hydrogen interstitial (H_i) in amorphous In-Ti oxide with In:Ti = 5:1, sample #4, 155 atoms
functional: r²SCAN
remark: a learned potential made the glass; not checked against measurements
mean relative energy of all O-site configurations vs. the lowest-energy structure found, charge +1: 0.66 eV
std. dev. of E over all O sites, charge state +1: 0.32 eV

interstitial H in amorphous In-Si oxide (In:Si = 5:1), 155-atom sample no. 6
functional: r²SCAN
remark: a learned potential made the glass; not checked against measurements
mean relative energy of all O-site configurations vs. the lowest-energy structure found, charge +1: 1.12 eV
std. dev. of E over all O sites, charge state +1: 0.45 eV

hydrogen interstitial (H_i) in amorphous Sn-Zn oxide with Sn:Zn = 1:1, sample #5, 155 atoms
functional: r²SCAN
remark: a learned potential made the glass; not checked against measurements
mean relative energy of all O-site configurations vs. the lowest-energy structure found, charge +1: 0.76 eV
std. dev. of E over all O sites, charge state +1: 0.38 eV

interstitial H in amorphous In-Hf-Zn-O with an In:Hf:Zn atomic ratio of 3:1:2, sample #2, 145 atoms
functional: r²SCAN
remark: a learned potential made the glass; not checked against measurements
mean relative energy of all O-site configurations vs. the lowest-energy structure found, charge +1: 0.76 eV
std. dev. of E over all O sites, charge state +1: 0.36 eV